First-principles data

Within r²SCAN with half a core hole, an O atom (of a hydroxyl; neighbours Zn at 1.95 Å (which has 4 O), In at 2.11 Å (6 O), In at 2.41 Å (6 O); H at 0.979 Å; 0.98 Å from the defect) at interstitial H (charge +1; as a hydroxyl; nearest metals Zn at 2.3 Å, Zn at 2.5 Å, In at 2.5 Å, In at 2.6 Å and In at 2.8 Å) in amorphous InGaZnO$_{4}$ (a-InGaZnO$_{4}$) (spectral broadening 1 eV, measured ZnO peak used as the energy calibration standard) (remark: such values missed their lab check; a learned potential made the glass) is found to have an O K-edge onset energy (σ = 0.25 Mb) of 533.56 eV, a normalized first moment of the O K-edge XAS spectrum over 528–548 eV of 540.28 eV, an E$_{peak}$ (O K-edge XAS, peak 1 of 3) of 536.8 eV, an energy of the 2nd of 3 peaks in the O K-edge XANES of 540.0 eV and an O K-edge XAS peak energy E$_{peak}$ (3rd of 3) of 542.9 eV.